DFT results

Calculations on Cd2Hg2SeTeS2 in Cm with DFT (LDA) (remark: doubtful: it includes the strain energy of another functional's geometry) yield a mixing energy relative to Cd2Hg2SeTe3 and Cd2Hg2SeS3 in the P3m1 structure of 11.75 meV per atom.